First-principles data

At the transition-state theory on optB88-vdW//r²SCAN+rVV10 level, the reaction Ru(tmm)(CO)3 → Ru(tmm)(CO)2* + CO* (Ru(tmm)(CO)3 = tricarbonyl(trimethylenemethane)ruthenium) at a full inhibitor layer of 1-octanethiol (bound by OctSH → C8H17S* + ½ H2; 5.6 per nm²) on clean TiN(100) (at a gas pressure of 10 Pa, in a 1.78 nm² simulation cell) (remark: not checked against measurements; from a constrained structure, not a true saddle; the final products' energy is unknown; with estimated vibrations) shows a log10 of the site-normalized net reaction rate in s⁻¹ at 150 °C, with competing channels neglected of -78.6, a log10 of the site-normalized net reaction rate in s⁻¹ at 250 °C, with competing channels neglected of -64.1 and a log10 of the site-normalized net reaction rate in s⁻¹ at 350 °C, with competing channels neglected of -54.1.
According to transition-state theory on r²SCAN+rVV10, the reaction Hf(NMe2)4 → C8H23HfN4* + H* (by C-H scission; Hf(NMe2)4 = tetrakis(dimethylamido)hafnium) at a full inhibitor layer of diethyl disulfide (bound by Et2S2 → 2 C2H5S*; 2.7 per nm²), less one molecule per cell, on clean W(110) (at a gas pressure of 10 Pa, in a 1.48 nm² simulation cell) (remark: not checked against measurements; an unconfirmed saddle; with estimated vibrations) has an Arrhenius activation energy at 250 °C, relative to the adsorbed state of 0.42 eV, a log10 of the prefactor of the reaction from the adsorbed state in s⁻¹ at 250 °C of 8.5, a common logarithm of the forward reaction rate coefficient (per second, from the adsorbed state) at 250 °C of 4.5, a log10 of the backward rate constant (s⁻¹) at 250 °C of 0.8 and a log10 of the reactive sticking probability at 250 °C of -6.9.
According to ωB97M-V//r²SCAN+rVV10, the reaction MoOCl4 → MoOCl3* + Cl* on amorphous SiO2 with 4.1 F per nm² (1.45 nm² cell) (remark: r2SCAN+rVV10 missed its lab check on barriers; one patch of a glass that a learned potential made; the slab has a lower form) has an Ea from the adsorbed state of 2.70 eV and an energy of the transition state with respect to the separated reactants of 1.93 eV.
At the transition-state theory on optB88-vdW//r²SCAN+rVV10 level, (cyclopentadienyl)tris(dimethylamido)hafnium adsorbed on a full inhibitor layer of (dimethylamino)dimethyl(octyl)silane (bound by SiMe2(nOct)(NMe2) → SiC12H28N* + ½ H2; 1.3 per nm²) on clean Cu(111) (slab cell with a surface area of 1.48 nm²) (remark: not checked against measurements; with estimated vibrations) shows an activation energy of non-dissociative desorption at 250 °C (Arrhenius) of 0.89 eV, a log10 k_des (k_des in s⁻¹) for desorption of the intact molecule at 150 °C of 8.5, a log10 k_des (k_des in s⁻¹) for desorption of the intact molecule at 250 °C of 10.6 and a log10 k_des (k_des in s⁻¹) for desorption of the intact molecule at 350 °C of 11.9.
At the transition-state theory on r²SCAN+rVV10 level, the reaction O-H* + MoO2(acac)2 → O-MoO2(acac)* + Hacac (MoO2(acac)2 = bis(acetylacetonato)dioxomolybdenum) at a full inhibitor layer of aniline (bound by aniline + OH* → C6H6N* + H2O; 4.5 per nm²) on amorphous Al2O3 with 7.2 OH per 100 Å² of surface (at a gas pressure of 10 Pa, in a 1.11 nm² simulation cell) (remark: not checked against measurements; a surface atom is drawn up, over an unknown barrier; crowded by its periodic images; from a constrained structure, not a true saddle; one patch of a glass that a learned potential made; the final products' energy is unknown; the slab has a lower form; with estimated vibrations) shows a log10 of the site-normalized net reaction rate in s⁻¹ at 150 °C, with competing channels neglected of -56.0, a log10 of the site-normalized net reaction rate in s⁻¹ at 250 °C, with competing channels neglected of -46.2 and a log10 of the site-normalized net reaction rate in s⁻¹ at 350 °C, with competing channels neglected of -39.5.
According to transition-state theory on optB88-vdW//r²SCAN+rVV10, the reaction O-H* + RuO4 → O-RuO3(OH)* on amorphous InGaZnO4 with 6.9 OH per 100 Å² of surface (at a gas pressure of 10 Pa, in a 1.16 nm² simulation cell) (remark: r2SCAN+rVV10 missed its lab check on sticking probabilities; its electronic state is in doubt; one patch of a glass that a learned potential made; the slab has a lower form; with estimated vibrations) has a common logarithm of the forward reaction rate coefficient (per second, from the adsorbed state) at 250 °C of 2.4.
At the r²SCAN+rVV10 level, the reaction O-H* + RuCpEt(CO)2 → O-RuEt(CO)2* + CpH (RuCpEt(CO)2 = dicarbonyl(cyclopentadienyl)(ethyl)ruthenium) on native cobalt oxide, modelled as wurtzite CoO(0001) with 5.7 bridging OH/nm² (slab cell with a surface area of 1.40 nm²) (remark: not checked against measurements) shows a reaction energy from the separated reactants to the adsorbed products of -0.24 eV, an overall energy change of reaction from isolated reactants to isolated products of 0.14 eV and a desorption energy E_des of the gas-phase product of 0.38 eV.
According to optB88-vdW//r²SCAN+rVV10, the reaction Ru(cymene)(chd) → C16H21Ru* + H* (by C-H scission, and then H2O leaves to the gas, taking the surface's OH with it; Ru(cymene)(chd) = (1,3-cyclohexadiene)(p-cymene)ruthenium) on OH-covered Cu2O(100) (5.6 bridging OH per nm²), a model for native Cu oxide (slab cell with a surface area of 1.43 nm²) (remark: r2SCAN+rVV10 missed its lab check on barriers; a lower path may exist; crowded by its periodic images) has an Ea from the adsorbed state of 1.61 eV.
At the rev-vdW-DF2//r²SCAN+rVV10 level, the reaction Si-H* + Si3H8 → Si-SiH3* + SiH3(SiH3) on Si(110), with one H on each top Si atom (1.25 nm² cell) (remark: not checked against measurements) shows a reaction energy from the separated reactants to the adsorbed products of -0.36 eV, an overall energy change of reaction from isolated reactants to isolated products of -0.16 eV and a desorption energy E_des of the gas-phase product of 0.20 eV.
At the r²SCAN+rVV10 level, MoF6 adsorbed on a full inhibitor layer of 3-hexyne (bound by hexyne → C6H9* + ½ H2; 3.3 per nm²) on clean Mo(110) (slab cell with a surface area of 1.54 nm²) (remark: it binds more strongly between the inhibitors; the adsorbed precursor is ionized, so this holds only at about one per cell) shows a shortest F–H distance between the molecule and an inhibitor (F in the molecule, H in the inhibitor) of 2.32 Å, a h(Mo) of the precursor above the uppermost heavy atom of the unperturbed layer of 2.1 Å and a net molecular charge in the adsorbed state (Bader partitioning) of -0.78 e.
At the r²SCAN+rVV10 level, the reaction RuCp2 → Ru(C5H5)* + C5H5* (RuCp2 = bis(cyclopentadienyl)ruthenium) on clean NiSi(010) (Pnma setting, b the shortest axis) (slab cell with a surface area of 1.13 nm²) (remark: this method missed its lab check on barriers; a higher saddle may lie on the way; a structure isn't fully relaxed; crowded by its periodic images; the path was followed in a higher electronic state; the slab has a lower form) shows an energy of the transition state with respect to the separated reactants of -0.81 eV.
According to transition-state theory on HSE06-D3(BJ)//r²SCAN+rVV10, the reaction [C9H21NO3Si]H* + Ru(EtCp)2 → [C9H21NO3Si]Ru(EtCp)* + EtCpH (Ru(EtCp)2 = bis(ethylcyclopentadienyl)ruthenium) at a full inhibitor layer of (3-aminopropyl)triethoxysilane (bound by APTES → SiC9H22NO3* + H*; 1.7 per nm²), less one molecule per cell, on amorphous Si3N4 with 4.3×10¹⁴ cm⁻² NH2 and 4.3×10¹⁴ cm⁻² NH (at a gas pressure of 10 Pa, in a 1.16 nm² simulation cell) (remark: not checked against measurements; its edge-sharing tetrahedra may be unusually reactive; one patch of a glass that a learned potential made; the slab has a lower form; with estimated vibrations) has a log10 of the site-normalized net reaction rate in s⁻¹ at 150 °C, with competing channels neglected of -28.2, a log10 of the site-normalized net reaction rate in s⁻¹ at 250 °C, with competing channels neglected of -22.9 and a log10 of the site-normalized net reaction rate in s⁻¹ at 350 °C, with competing channels neglected of -19.5.
At the ωB97M-V//r²SCAN+rVV10 level, H2 adsorbed on amorphous Ta2O5 with 4.7 OH per nm², carrying the product of O-H* + MoO2Br2 → O-MoO2Br* + HBr (1.27 nm² cell) (remark: not checked against measurements; one patch of a glass that a learned potential made; the precursor's own reaction is doubtful; the reference surface relaxed to a lower form; the slab has a lower form) shows an adsorption energy for molecular (undissociated) adsorption, negative if favorable of -0.12 eV.
At the HSE06-D3(BJ)//r²SCAN+rVV10 level, the reaction O-H* + Hf(MeCp)2Me2 → O-Hf(MeCp)2Me* + CH4 (Hf(MeCp)2Me2 = dimethylbis(methylcyclopentadienyl)hafnium) at a full inhibitor layer of acetylacetone (enol) (bound by Hacac + OH* → C5H7O2* + H2O; 3.3 per nm²), less one molecule per cell, on amorphous HfO2 with 6.7 OH per 100 Å² of surface (slab cell with a surface area of 1.19 nm²) (remark: not checked against measurements; a surface atom is drawn up, over an unknown barrier; an unconfirmed saddle; one patch of a glass that a learned potential made) shows an energy of the transition state with respect to the separated reactants of 1.10 eV, an Ea from the adsorbed state of 1.90 eV and a ΔETS = ETS(with inhibitor) − ETS(without inhibitor), best site on each surface of 1.73 eV.
According to rev-vdW-DF2//r²SCAN+rVV10, the reaction Ru(EtCp)2 → C14H17Ru* + H* (by C-H scission; Ru(EtCp)2 = bis(ethylcyclopentadienyl)ruthenium) on H/Co(0001) (θ = 1 ML, fcc hollows) (slab cell with a surface area of 0.84 nm²) (remark: not checked against measurements) has a reaction energy from the separated reactants to the adsorbed products of 1.09 eV.
According to r²SCAN+rVV10, the reaction Ge-H* + RuO4 → Ge-(RuO4·H)* on Si0.5Ge0.5(100) with OH on each dimer's Si and H on its Ge, on alternate sides of the row (slab cell with a surface area of 1.22 nm²) (remark: its electronic state is in doubt; one random arrangement of the alloy) has a H–O separation at the saddle point for the bond that forms of 1.72 Å, an O–Ge separation at the saddle point for the bond that forms of 2.79 Å, a Ge–H separation at the saddle point for the bond that breaks of 1.58 Å, a lower bound on ν_imag of the transition state of 129 cm⁻¹ and a ZPE correction to ETS (reference: separated reactants) of -0.02 eV.
At the optB88-vdW//r²SCAN+rVV10 level, the reaction MoO2Cl2 → MoO2Cl* + Cl* at a full inhibitor layer of acetic acid (bound by AcOH → C2H3O2* + ½ H2; 7.2 per nm²) on clean Pt(111) (slab cell with a surface area of 1.67 nm²) (remark: not checked against measurements; an inhibitor lifts off the surface, over an unknown barrier; from a constrained structure, not a true saddle; includes a rearrangement of the surface; the inhibitors move aside, over an unknown barrier; the top may be a constrained point on the way into the layer) shows an energy of the transition state with respect to the separated reactants of 0.70 eV and a ΔETS = ETS(with inhibitor) − ETS(without inhibitor), best site on each surface of 1.80 eV.
According to transition-state theory on optB88-vdW//r²SCAN+rVV10, bis(cyclopentadienyl)dimethylhafnium adsorbed on a full inhibitor layer of butanethiol (bound by BuSH → C4H9S* + ½ H2; 5.7 per nm²) on bare Ru(0001) (1.57 nm² cell) (remark: not checked against measurements; with estimated vibrations) has a log10 k_des (k_des in s⁻¹) for desorption of the intact molecule at 150 °C of 10.4, a log10 k_des (k_des in s⁻¹) for desorption of the intact molecule at 250 °C of 11.9 and a log10 k_des (k_des in s⁻¹) for desorption of the intact molecule at 350 °C of 12.8.
At the transition-state theory on r²SCAN+rVV10 level, the reaction Mo(PhEt)2 → Mo(PhEt)* + PhEt (Mo(PhEt)2 = bis(ethylbenzene)molybdenum) on 4H-SiC(0001), with one H on each top Si atom (0.98 nm² cell, gas at 10 Pa) (remark: this method missed its lab check on sticking probabilities; a lower path may exist; a structure isn't fully relaxed; on the hexagonally stacked one of this polytype's two terraces) shows a log10 of the reactive sticking probability at 250 °C of -19.5.
According to transition-state theory on r²SCAN+rVV10, the reaction [C4H9S]* + MoCl5 → Cl* + [C4H9S]MoCl4 at a full inhibitor layer of butanethiol (bound by BuSH + OH* → C4H9S* + H2O; 3.8 per nm²) on disordered RuO2/Ru(0001) with 3.8 OH nm⁻², a stand-in for ruthenium's native oxide (at a gas pressure of 10 Pa, in a 1.57 nm² simulation cell) (remark: not checked against measurements; an unconfirmed saddle; its electronic state is in doubt; one patch of a glass that a learned potential made; with estimated vibrations) has a log10 of the backward rate constant (s⁻¹) at 400 °C of 9.5.
According to optB88-vdW//r²SCAN+rVV10, the reaction HfCl4 → HfCl4* (between the inhibitors) at a full inhibitor layer of 3-hexyne (bound by hexyne → C6H9* + ½ H2; 3.2 per nm²), less one molecule per cell, on bare cubic TaN(100), distorted (slab cell with a surface area of 1.54 nm²) (remark: not checked against measurements; its electronic state is in doubt; the ideal slab's distortion is peculiar to this cell; the top may be a constrained point on the way into the layer) has an energy of the transition state with respect to the separated reactants of -0.41 eV and an Ea from the adsorbed state of 0.74 eV.